Relaxed structures from a DFT study of a vacancy of In next to interstitial F in In2O3 (Ia-3)

They can include metastable forms and reference structures, such as a clean host or a free molecule. Learned potentials proposed many of the starting structures, and made any amorphous part.

A periodic cell (FIn63O96, charge -2), relaxed in HSE06:
160
Lattice="0 -10.157 -10.157 0 -10.157 10.157 -10.157 0 10.157" pbc="T T T"
In -2.199 -10.166 -7.654
In -0.004 -7.625 -7.296
O -0.968 -11.58 -6.502
O -1.442 -8.808 -6.094
In -2.569 -12.376 -5.156
In -0.005 -15.225 -5.068
In -0.014 -10.149 -5.128
O -1.454 -13.884 -4.117
O -3.666 -8.81 -4.126
O -1.467 -11.128 -3.874
O -4.155 -11.591 -3.761
O -0.944 -6.496 -3.735
In -0.148 -12.578 -2.886
In -2.876 -10.196 -2.602
In -2.21 -15.224 -2.54
In -2.165 -5.11 -2.537
In -0.004 -17.766 -2.197
In -5.081 -12.694 -2.206
O -0.095 -10.572 -1.665
O -1.035 -9.454 -1.749
O -3.74 -14.25 -1.415
O -1.008 -13.792 -1.362
O -6.408 -11.1 -1.413
O -3.926 -8.725 -1.354
O -0.965 -3.689 -1.34
O -1.421 -16.575 -0.981
O -3.654 -11.494 -1.017
O -1.38 -6.542 -1.003
In -5.066 -15.217 0.005
In -2.535 -13.024 0.022
In -7.607 -12.343 0
In -5.038 -10.166 -0.004
In -5.044 -5.119 -0.001
In -2.55 -2.9 -0.014
In -2.481 -7.988 0.085
O -6.499 -8.833 0.935
O -1.422 -1.358 0.921
O -3.659 -16.583 0.973
O -3.646 -6.432 0.975
O -1.618 -11.644 1.204
O -0.975 -18.906 1.318
O -6.036 -11.585 1.348
O -1.33 -14.348 1.399
O -4.127 -13.83 1.364
O -8.809 -11.125 1.391
O -3.792 -9.211 1.436
O -6.415 -6.076 1.427
O -1.341 -4.128 1.409
O -4.089 -3.682 1.35
O -1.125 -8.605 1.477
In -0.021 -12.647 2.167
In -5.084 -7.638 2.193
In -2.876 -15.231 2.537
In -7.267 -10.166 2.519
In -2.161 -10.151 2.536
In -2.878 -5.106 2.538
In -5.065 -12.687 2.905
In -0.007 -7.619 2.892
In -5.071 -2.555 2.892
O -8.824 -9.202 3.592
O -6.43 -4.12 3.647
O -3.737 -0.973 3.636
O -4.107 -16.647 3.741
O -1.346 -16.215 3.662
O -6.425 -14.257 3.685
O -9.196 -13.803 3.721
O -3.743 -11.111 3.696
O -6.063 -8.749 3.724
O -4.116 -6.518 3.737
O -1.353 -6.029 3.688
O -0.938 -11.571 3.824
O -3.652 -13.889 4.126
O -6.53 -11.51 4.115
O -8.738 -6.433 4.089
O -3.677 -3.764 4.095
O -1.411 -8.812 4.196
In -7.639 -2.881 5.047
In -2.524 -17.431 5.075
In -5.079 -15.223 5.094
In 0 -15.231 5.063
In -7.656 -13.036 5.109
In -2.526 -12.336 5.089
In -5.1 -10.17 5.096
In -7.626 -7.987 5.062
In -2.546 -7.28 5.098
In -5.099 -5.103 5.075
O -6.52 -6.435 6.044
O -6.488 -16.565 6.066
O -1.421 -13.896 6.057
O -8.802 -11.495 6.078
O -3.684 -8.814 6.069
O -9.214 -8.709 6.29
O -4.117 -11.587 6.443
O -0.981 -6.491 6.435
O -6.054 -3.665 6.41
O -6.405 -19.327 6.525
O -3.718 -16.21 6.496
O -8.829 -14.289 6.456
O -6.059 -13.8 6.452
O -6.447 -9.225 6.491
O -3.751 -6.053 6.501
O -8.808 -4.097 6.477
O -1.34 -11.137 6.556
In -5.047 -17.771 7.281
In -5.128 -7.638 7.275
In -7.295 -15.19 7.635
In -2.899 -10.159 7.624
In -7.264 -5.055 7.615
In -8.074 -10.148 7.672
In -10.025 -7.611 7.94
In -5.106 -12.68 7.995
F -8.687 -12.513 8.607
O -8.802 -16.21 8.728
O -3.704 -14.287 8.729
O -1.356 -9.176 8.728
O -8.81 -5.916 8.749
O -6.035 -16.69 8.813
O -6.491 -11.116 8.793
O -4.121 -8.727 8.816
O -6.01 -6.441 8.805
O -9.178 -1.43 8.807
O -8.435 -8.568 8.928
O -8.746 -18.973 9.18
O -6.413 -13.925 9.246
O -3.681 -11.5 9.191
O -6.487 -3.701 9.183
In -10.149 -15.223 10.135
In -0.004 -10.16 10.135
In -5.105 -10.123 10.149
In -7.617 -17.44 10.154
In -2.542 -7.951 10.151
In -7.581 -7.229 10.171
In -10.153 -5.095 10.168
In -7.505 -12.419 10.334
O -8.718 -13.986 11.13
O -8.723 -3.725 11.13
O -6.489 -8.794 11.173
O -9.188 -16.705 11.476
O -5.917 -11.55 11.526
O -9.167 -6.482 11.513
O -3.727 -9.172 11.57
O -6.408 -6.024 11.592
O -8.653 -11.34 11.718
In -10.147 -2.545 12.317
In -5.073 -7.615 12.366
In -7.981 -15.257 12.689
In -7.294 -10.157 12.706
In -7.961 -5.067 12.712
O -8.807 -9.166 13.842
O -9.208 -13.825 13.882
O -6.047 -8.731 13.913
O -6.485 -11.51 14.279
O -8.737 -6.415 14.269
In -5.089 -10.158 15.229
In -7.612 -7.942 15.247
In -10.152 -10.15 15.263
O -8.719 -11.493 16.222
O -9.169 -8.724 16.595
In -10.153 -12.71 17.432
In -7.953 -10.151 17.778

A periodic cell (FIn63O96, net moment 2 μB), relaxed in HSE06:
160
Lattice="0 -10.157 -10.157 0 -10.157 10.157 -10.157 0 10.157" pbc="T T T"
In -2.203 -10.155 -7.625
In -0.03 -7.609 -7.268
O -0.94 -11.562 -6.428
O -1.469 -8.836 -5.985
In -2.426 -12.42 -5.155
O -1.371 -13.911 -4.11
O -3.856 -8.853 -4.035
O -3.828 -11.696 -3.787
O -0.978 -6.52 -3.734
O -1.247 -11.105 -3.635
In -2.848 -10.183 -2.553
In -2.137 -5.028 -2.555
In -2.167 -15.263 -2.536
In -5.002 -12.772 -2.39
O -6.983 -9.884 -1.571
O -3.72 -14.268 -1.435
O -0.985 -13.79 -1.354
O -1.35 -9.183 -1.425
O -0.949 -3.65 -1.36
O -4.075 -8.725 -1.289
O -1.419 -16.573 -0.962
O -3.853 -11.484 -1.027
O -1.408 -6.418 -0.982
In -5.082 -15.211 -0.01
In -0.014 -15.224 -0.005
In -2.567 -13.033 -0.026
In -7.722 -12.41 0.029
In -2.486 -7.931 0.03
In -2.516 -2.873 -0.029
In -4.945 -10.094 0.151
O -1.479 -11.481 0.906
O -3.675 -16.571 0.985
O -6.454 -8.798 0.973
O -3.652 -6.412 0.973
O -1.426 -1.347 0.978
O -6.079 -11.559 1.189
O -4.136 -13.793 1.322
O -0.955 -8.745 1.333
O -4.081 -3.655 1.318
O -1.032 -18.895 1.396
O -1.377 -14.244 1.407
O -6.432 -6.035 1.435
O -1.332 -4.112 1.409
O -8.822 -11.158 1.477
O -3.679 -9.133 1.498
In -0.018 -12.702 2.195
In -5.087 -7.582 2.217
In -0.011 -2.547 2.198
In -2.886 -15.239 2.531
In -7.302 -10.136 2.517
In -2.853 -5.092 2.529
In -2.159 -10.164 2.57
In -5.074 -2.581 2.842
In -5.084 -12.694 2.858
In -0.005 -7.621 2.87
O -3.761 -11.135 3.626
O -6.414 -4.13 3.64
O -3.714 -1.026 3.617
O -1.377 -16.218 3.67
O -6.417 -14.278 3.651
O -9.192 -13.81 3.736
O -1.007 -11.58 3.698
O -8.837 -9.175 3.652
O -6.068 -8.743 3.722
O -4.076 -6.528 3.736
O -1.325 -6.061 3.658
O -4.135 -16.687 3.751
O -6.505 -11.516 4.025
O -3.663 -13.903 4.089
O -1.405 -8.817 4.114
O -8.756 -6.439 4.132
O -3.626 -3.773 4.071
In -5.064 -5.13 5.036
In -2.555 -17.451 5.082
In -10.142 -15.255 5.09
In -5.08 -15.25 5.06
In -7.613 -13.049 5.057
In -2.524 -12.352 5.075
In -10.132 -10.152 5.089
In -5.084 -10.163 5.058
In -7.625 -7.967 5.077
In -2.509 -7.292 5.103
In -7.615 -2.876 5.087
In -5.043 -0.205 5.088
O -1.403 -13.883 6.038
O -8.684 -11.506 6.037
O -3.67 -8.822 6.042
O -6.483 -6.465 6.044
O -6.439 -16.742 6.113
O -6.041 -13.878 6.412
O -4.142 -11.598 6.396
O -9.168 -8.738 6.433
O -0.96 -6.502 6.442
O -6.014 -3.767 6.358
O -3.679 -16.174 6.477
O -8.783 -14.273 6.486
O -1.389 -11.11 6.5
O -6.416 -9.205 6.483
O -3.72 -6.06 6.499
O -8.793 -4.15 6.504
F -6.213 -1.036 6.767
In -10.124 -12.701 7.271
In -5.077 -7.62 7.268
In -4.916 -17.612 7.398
In -7.269 -15.239 7.634
In -7.946 -10.159 7.614
In -2.907 -10.158 7.615
In -7.27 -5.088 7.589
O -6.924 -19.197 7.752
In -10.101 -17.827 7.974
In -5.075 -12.701 7.954
In -10.139 -7.616 7.957
O -8.793 -16.147 8.747
O -3.721 -14.272 8.716
O -6.417 -11.12 8.735
O -1.396 -9.196 8.738
O -8.797 -6.052 8.743
O -9.172 -11.572 8.805
O -4.149 -8.723 8.829
O -6.051 -6.444 8.815
O -6.023 -16.614 8.859
O -9.185 -1.522 8.933
O -6.465 -3.555 9.099
O -6.484 -13.872 9.179
O -3.669 -11.503 9.18
O -8.722 -8.813 9.192
O -8.982 -18.76 9.494
In -10.151 -10.165 10.145
In -10.155 -5.081 10.141
In -7.663 -17.379 10.218
In -5.072 -15.202 10.175
In -7.624 -12.35 10.152
In -5.087 -10.158 10.166
In -2.536 -7.957 10.161
In -7.618 -7.272 10.172
O -8.751 -13.872 11.107
O -8.734 -3.791 11.149
O -6.515 -8.802 11.21
O -6.059 -11.583 11.479
O -9.194 -6.511 11.491
O -9.226 -16.582 11.559
O -8.839 -11.134 11.575
O -3.774 -9.183 11.598
O -6.417 -6.039 11.574
In -5.094 -7.641 12.392
In -7.989 -15.219 12.713
In -7.294 -10.191 12.717
In -7.965 -5.082 12.69
O -8.821 -9.162 13.753
O -9.204 -13.852 13.862
O -6.064 -8.808 14.089
O -6.478 -11.555 14.188
O -8.717 -6.376 14.235
In -10.155 -15.227 15.24
In -7.698 -7.922 15.189
In -10.122 -10.129 15.296
O -8.93 -11.652 15.97
O -9.175 -8.594 16.471
In -10.077 -12.618 17.429
In -10.153 -10.176 20.279

A periodic cell (FIn63O96, charge -1, net moment 1 μB), relaxed in HSE06:
160
Lattice="0 -10.157 -10.157 0 -10.157 10.157 -10.157 0 10.157" pbc="T T T"
In -2.208 -10.151 -7.619
In -0.034 -7.602 -7.265
O -0.947 -11.56 -6.426
O -1.465 -8.829 -5.987
In -2.445 -12.404 -5.142
O -1.383 -13.902 -4.108
O -3.836 -8.869 -4.055
O -3.858 -11.67 -3.772
O -0.984 -6.519 -3.728
O -1.259 -11.107 -3.64
In -2.166 -5.049 -2.551
In -2.175 -15.258 -2.528
In -2.835 -10.161 -2.542
O -6.577 -9.102 -2.505
In -5.019 -12.756 -2.377
O -6.569 -9.965 -1.544
O -3.727 -14.266 -1.428
O -1.297 -9.19 -1.429
O -0.973 -3.662 -1.367
O -0.99 -13.786 -1.35
O -3.954 -8.667 -1.288
O -1.427 -16.569 -0.954
O -3.831 -11.477 -1.031
O -1.393 -6.41 -0.97
In -5.088 -15.201 -0.004
In -0.019 -15.224 0.002
In -2.578 -13.016 -0.027
In -7.719 -12.356 0.002
In -2.47 -7.917 0.045
In -2.516 -2.868 -0.029
In -5.012 -10.03 0.053
O -1.473 -11.479 0.91
O -3.684 -16.568 0.994
O -6.481 -8.752 1.03
O -3.643 -6.397 0.99
O -1.436 -1.336 0.981
O -6.083 -11.531 1.186
O -4.142 -13.787 1.327
O -0.955 -8.742 1.341
O -4.08 -3.643 1.323
O -1.036 -18.887 1.397
O -1.388 -14.241 1.41
O -6.43 -6.012 1.448
O -1.327 -4.101 1.413
O -8.83 -11.135 1.475
O -3.71 -9.137 1.475
In -0.025 -12.702 2.206
In -5.088 -7.579 2.224
In -0.005 -2.531 2.192
In -2.895 -15.233 2.541
In -7.298 -10.125 2.514
In -2.85 -5.081 2.535
In -2.195 -10.162 2.551
In -5.103 -12.681 2.846
In -5.079 -2.576 2.844
In -0.006 -7.618 2.88
O -3.779 -11.135 3.632
O -3.725 -1.019 3.629
O -1.388 -16.216 3.68
O -6.424 -14.273 3.655
O -9.199 -13.804 3.737
O -1.04 -11.578 3.689
O -8.838 -9.173 3.657
O -6.063 -8.737 3.747
O -4.074 -6.528 3.744
O -1.327 -6.055 3.664
O -6.417 -4.119 3.661
O -4.143 -16.684 3.758
O -6.519 -11.511 4.029
O -3.682 -13.903 4.094
O -1.435 -8.815 4.098
O -8.762 -6.437 4.138
O -3.628 -3.768 4.077
In -5.065 -5.14 5.037
In -2.574 -17.459 5.101
In -10.145 -15.251 5.095
In -5.094 -15.259 5.079
In -0.002 -15.219 5.087
In -7.617 -13.046 5.061
In -2.543 -12.356 5.075
In -5.093 -10.163 5.065
In -10.137 -10.149 5.088
In 0 -10.131 5.126
In -7.63 -7.97 5.08
In -2.51 -7.291 5.112
In -7.588 -2.848 5.128
In -5.075 -0.204 5.109
O -1.424 -13.892 6.041
O -8.692 -11.502 6.04
O -6.489 -6.48 6.05
O -6.475 -16.709 6.112
O -3.674 -8.822 6.052
O -6.05 -13.865 6.418
O -4.157 -11.596 6.402
O -9.171 -8.737 6.437
O -5.991 -3.817 6.382
O -3.716 -16.207 6.5
O -8.791 -14.265 6.489
O -1.417 -11.114 6.499
O -6.42 -9.21 6.496
O -0.971 -6.485 6.451
O -3.723 -6.068 6.508
O -8.789 -4.145 6.511
F -6.339 -1.242 6.625
In -10.132 -12.699 7.274
In -5.083 -7.621 7.274
In -4.991 -17.69 7.416
In -7.272 -15.238 7.64
In -7.95 -10.158 7.62
In -2.916 -10.155 7.622
In -7.267 -5.091 7.594
In -10.099 -17.83 7.974
In -5.084 -12.697 7.962
In -10.136 -7.611 7.963
O -8.806 -16.139 8.746
O -3.732 -14.264 8.723
O -6.421 -11.113 8.741
O -1.41 -9.188 8.743
O -8.793 -6.048 8.747
O -9.172 -11.573 8.806
O -4.158 -8.72 8.839
O -6.051 -6.442 8.825
O -6.031 -16.592 8.879
O -9.248 -1.551 8.946
O -6.471 -3.545 9.107
O -6.492 -13.862 9.184
O -3.674 -11.497 9.185
O -8.702 -8.809 9.201
O -8.967 -18.772 9.462
In -10.147 -5.059 10.139
In -7.656 -17.394 10.199
In -5.076 -15.198 10.184
In -7.628 -12.348 10.157
In -10.146 -10.162 10.151
In -5.092 -10.154 10.174
In -2.542 -7.95 10.169
In -7.618 -7.264 10.182
O -8.76 -13.867 11.111
O -8.722 -3.766 11.144
O -6.517 -8.795 11.225
O -6.06 -11.579 11.473
O -9.199 -6.499 11.495
O -9.223 -16.584 11.558
O -8.841 -11.132 11.578
O -3.78 -9.177 11.609
O -6.422 -6.033 11.581
In -5.103 -7.637 12.408
In -7.989 -15.214 12.72
In -7.305 -10.18 12.722
In -7.974 -5.073 12.695
O -8.834 -9.162 13.757
O -9.208 -13.853 13.865
O -6.084 -8.801 14.112
O -6.491 -11.549 14.156
O -8.722 -6.379 14.243
In -7.719 -7.937 15.241
O -8.994 -11.677 15.929
O -9.259 -8.582 16.44
In -10.101 -12.622 17.424
In -10.15 -10.164 20.269

A periodic cell (FIn63O96, charge -2), relaxed in HSE06:
160
Lattice="0 -10.157 -10.157 0 -10.157 10.157 -10.157 0 10.157" pbc="T T T"
In -2.188 -10.161 -7.627
In -0.007 -7.622 -7.288
O -0.966 -11.581 -6.414
O -1.43 -8.822 -6.022
In -2.524 -12.356 -5.081
O -1.415 -13.88 -4.105
O -3.693 -8.81 -4.081
O -4.08 -11.593 -3.729
O -1.338 -11.118 -3.653
O -0.975 -6.519 -3.727
In -2.179 -15.255 -2.525
In -2.875 -10.143 -2.532
In -2.172 -5.061 -2.541
In -5.019 -12.768 -2.233
O -3.717 -14.286 -1.406
F -6.341 -11.251 -1.391
O -1.304 -9.202 -1.428
O -0.981 -3.691 -1.356
O -0.974 -13.806 -1.342
O -3.993 -8.706 -1.271
O -1.414 -16.586 -0.957
O -3.687 -11.504 -0.982
O -1.405 -6.431 -0.964
In -2.535 -13.042 0.005
In -7.672 -12.386 0
In -5.042 -10.113 0.001
In -2.487 -7.951 0.047
In -5.076 -5.046 0.036
In -2.518 -2.881 -0.014
O -1.426 -11.5 0.95
O -3.66 -16.588 0.974
O -6.461 -8.818 0.952
O -3.637 -6.41 0.996
O -1.427 -1.355 0.986
O -4.113 -13.816 1.34
O -6.05 -11.572 1.285
O -0.949 -8.75 1.347
O -1.008 -18.909 1.38
O -1.354 -14.267 1.417
O -6.422 -6.062 1.437
O -1.337 -4.113 1.426
O -4.091 -3.648 1.354
O -8.809 -11.158 1.475
O -3.718 -9.181 1.462
In -0.004 -12.701 2.203
In -5.068 -7.611 2.201
In -2.881 -15.241 2.544
In -7.275 -10.154 2.514
In -2.185 -10.166 2.56
In -2.866 -5.08 2.555
In -5.086 -12.691 2.867
In -5.084 -2.548 2.879
O -6.423 -14.263 3.645
O -4.105 -16.663 3.736
O -1.353 -16.217 3.666
O -1.008 -11.585 3.709
O -3.757 -11.139 3.653
O -8.816 -9.19 3.653
O -6.056 -8.74 3.723
O -4.097 -6.506 3.748
O -1.332 -6.054 3.666
O -6.426 -4.127 3.659
O -3.718 -0.982 3.655
O -9.197 -13.818 3.751
O -3.667 -13.897 4.104
O -6.51 -11.505 4.082
O -1.444 -8.82 4.095
O -8.747 -6.447 4.121
O -3.654 -3.739 4.11
In -2.543 -17.439 5.086
In -10.146 -15.26 5.102
In -5.093 -15.252 5.064
In -7.623 -13.045 5.067
In -2.527 -12.359 5.084
In -10.155 -10.156 5.076
In -5.084 -10.163 5.067
In -7.623 -7.97 5.071
In -2.517 -7.281 5.101
In -10.155 -5.082 5.087
In -5.081 -5.092 5.072
In -7.639 -2.881 5.066
In -5.063 -0.021 5.052
O -6.482 -16.606 6.044
O -1.414 -13.902 6.046
O -8.732 -11.5 6.041
O -3.675 -8.812 6.042
O -6.497 -6.44 6.046
O -6.688 -19.729 6.25
O -6.051 -13.826 6.413
O -4.142 -11.585 6.414
O -9.183 -8.741 6.423
O -6.037 -3.671 6.411
O -3.713 -16.181 6.497
O -8.805 -14.257 6.496
O -1.4 -11.133 6.508
O -6.428 -9.195 6.484
O -1.009 -6.454 6.453
O -3.75 -6.044 6.511
O -8.795 -4.176 6.501
In -10.156 -12.7 7.269
In -5.082 -7.62 7.268
In -4.999 -17.684 7.369
O -6.453 -19.124 7.533
In -7.26 -15.241 7.614
In -7.962 -10.16 7.611
In -2.906 -10.162 7.615
In -7.271 -5.088 7.615
In -10.107 -17.842 7.971
In -5.081 -12.701 7.962
In -10.149 -7.623 7.965
O -8.792 -16.157 8.725
O -3.732 -14.264 8.741
O -6.427 -11.118 8.725
O -1.4 -9.216 8.745
O -8.806 -6.061 8.749
O -9.184 -11.581 8.8
O -4.136 -8.733 8.812
O -6.052 -6.493 8.813
O -6.01 -16.569 8.866
O -9.265 -1.614 8.977
O -6.49 -13.862 9.187
O -3.671 -11.51 9.188
O -8.721 -8.821 9.182
O -6.48 -3.722 9.176
O -8.957 -18.807 9.438
In -7.616 -17.441 10.126
In -10.148 -15.248 10.15
In -10.128 -0.04 10.105
In -7.621 -12.348 10.153
In -10.146 -10.165 10.156
In -5.085 -10.158 10.152
In -2.521 -7.979 10.157
In -7.623 -7.279 10.166
In -10.151 -5.079 10.158
In -5.083 -5.088 10.167
O -8.742 -13.88 11.113
O -6.506 -8.818 11.116
O -8.725 -3.785 11.163
O -9.195 -16.616 11.531
O -6.047 -11.583 11.485
O -9.195 -6.525 11.501
O -8.813 -11.135 11.569
O -3.748 -9.199 11.574
O -6.421 -6.056 11.581
In -5.08 -7.633 12.353
In -10.154 -2.545 12.358
In -7.975 -15.248 12.695
In -7.273 -10.158 12.702
In -7.969 -5.104 12.712
In -10.142 -7.641 13.068
O -8.818 -9.199 13.771
O -9.203 -13.872 13.854
O -6.039 -8.743 13.875
O -6.481 -11.534 14.218
O -8.719 -6.414 14.26
In -10.132 -10.146 15.299
In -7.675 -8.005 15.301
O -8.945 -11.683 15.993
O -9.391 -8.519 16.393
In -10.098 -12.649 17.442
